With r2SCAN shifted to the HSE06 gap+SOC, we obtain for PbAg2GeS4 in Ama2, #40 a refractive index at 589 nm (along a) of 3.26, a refractive index at 589 nm (along b) of 3.11 and a refractive index at 589 nm (along c) of 3.14.

Calculations on RhMgSr2O6 in I4/m, #87 with r2SCAN shifted to the HSE06 gap yield a refractive index at 589 nm (across c) of 2.37 and a refractive index at 589 nm (along c) of 1.76.

With r2SCAN+U shifted to the HSE06 gap, we obtain for NpU2O6 in P-3m1, #164 a refractive index at 589 nm (across c) of 2.75 and a refractive index at 589 nm (along c) of 2.98.

With r2SCAN shifted to the HSE06 gap, we obtain for SnHfNa2S4 in P2/m, #10 a refractive index at 589 nm (perpendicular to the bc plane) of 2.55, a refractive index at 589 nm (along b) of 3.36 and a refractive index at 589 nm (along c) of 4.41.

With r2SCAN+rVV10 shifted to the HSE06 gap, we obtain for MgTlSbS3 in P21/m, #11 a refractive index at 589 nm (at 17° from c) of 2.73, a refractive index at 589 nm (at 15° from a) of 3.32 and a refractive index at 589 nm (along b) of 3.38.

With r2SCAN+rVV10 shifted to the HSE06 gap, we obtain for TcAgCl4 in P-1, #2 a refractive index at 589 nm (at 30° from b) of 2.38, a refractive index at 589 nm (at 62° from b) of 2.46 and a refractive index at 589 nm (at 16° from a) of 2.55.

With r2SCAN shifted to the HSE06 gap, we obtain for TaAlCa2O6 in C2/m, #12 a refractive index at 589 nm (along b) of 2.00, a refractive index at 589 nm (at 21° from a) of 2.00 and a refractive index at 589 nm (at 14° from c) of 2.02.

Calculations on CdCeNa2O4 in P2/m, #10 with r2SCAN shifted to the HSE06 gap yield a refractive index at 589 nm (at 39° from c) of 1.88, a refractive index at 589 nm (along b) of 2.01 and a refractive index at 589 nm (at 20° from a) of 2.05.

Calculations on C10H4ClMnO4S in P-1 with r2SCAN+rVV10 shifted to the HSE06 gap yield a refractive index at 589 nm (at 8° from c) of 1.81, a refractive index at 589 nm (at 42° from b) of 1.99 and a refractive index at 589 nm (at 27° from a) of 2.16.

With r2SCAN+rVV10 shifted to the HSE06 gap, we obtain for LiSbOS in Pca21, #29 a refractive index at 589 nm (along a) of 3.03, a refractive index at 589 nm (along b) of 2.13 and a refractive index at 589 nm (along c) of 3.53.

With r2SCAN+rVV10 shifted to the HSE06 gap, we obtain for Ba5Sb8S17 in C2/c, #15 a refractive index at 589 nm (at 45° from c) of 2.71, a refractive index at 589 nm (along b) of 3.18 and a refractive index at 589 nm (at 30° from a) of 3.30.

With r2SCAN+rVV10 shifted to the HSE06 gap, we obtain for CsCrP2SeS6 in C2 a refractive index at 589 nm (perpendicular to the ab plane) of 2.21, a refractive index at 589 nm (along b) of 2.43 and a refractive index at 589 nm (along a) of 2.49.

Calculations on NaSbCl2F4 in P42/m, #84 with r2SCAN shifted to the HSE06 gap yield a refractive index at 589 nm (across c) of 1.56 and a refractive index at 589 nm (along c) of 1.49.

Calculations on AuSbTe in C2/c, #15 with r2SCAN+rVV10 shifted to the HSE06 gap yield a refractive index at 589 nm (nearly perpendicular to the ab plane) of 4.46, a refractive index at 589 nm (at 6° from a) of 4.11 and a refractive index at 589 nm (along b) of 4.57.

With r2SCAN shifted to the HSE06 gap, we obtain for BaF2 in P-62m, #189 a refractive index at 589 nm (across c) of 1.57 and a refractive index at 589 nm (along c) of 1.56. Experiment gives BaF2 (Fm-3m) a refractive index of 1.46 (infrared optical material) and a refractive index of 1.4 (approximate).

With r2SCAN+rVV10 shifted to the HSE06 gap, we obtain for U3SrCs2Se8 in R3m, #160 a refractive index at 589 nm (across c) of 2.74 and a refractive index at 589 nm (along c) of 1.98.